Computed values

Crystal; System; Method; Largest Cl–Zr–O bond angle [deg]; Oxygen–zirconium–oxygen angle [deg]
gaseous ZrCl3(hfac)⁺; doublet, cation of: trichloro(hexafluoroacetylacetonato)zirconium; ωB97X-D3(BJ); 137; 80